Computed values

Ni3PO7 (space group R3m)
functional: SevenNet-0 (machine-learned potential)
remark: not the ground state; doubtful: it relaxed to a cell whose proportions differ from the given one's by over 8%
lowest zone-centre optic mode frequency (negative when imaginary): -98.56 cm-1

CH4N2O (space group P21212)
functional: rVV10
remark: doubtful
lowest zone-centre optic mode frequency (negative when imaginary): 107.8 cm-1

Ag2ScSbSe4 (space group Cmme)
functional: PET-MAD-S 1.6 (machine-learned potential)
lowest zone-centre optic mode frequency (negative when imaginary): -57.89 cm-1

Ta₄SnC₂As (space group P-6m2, hexagonal)
functional: GGA-PBEsol
lowest zone-centre optic mode frequency (negative when imaginary): 70.53 cm-1